Simulation summary

ordered Si0.5Ge0.5O2 in P21/c, monoclinic, biaxial ε∥ = +1.5%, (001) plane | mBJ | harmonic average of the effective mass of holes over crystal directions: 1.562 m_0
La2GaAlO6 in P4/mcc | DFT-PBEsol | harmonic average of the effective mass of holes over crystal directions: 1.138 m_0 | energy relative to the I4/m ordering: 2.266 meV per atom